Computed values

## Y in place of Al at the 180° domain wall on (21-30) in wurtzite AlN, an IDB* with a kink every 2½ cells, whose step moves those kinks, at -2% biaxial strain across the polar axis, charge 0, one defect per 81 Å² of wall
PBEsol on r²SCAN+rVV10 geometries results
remark: not checked against measurements; a deeper place may be missing
defect-to-DW binding energy (positive means attraction): 0.062 eV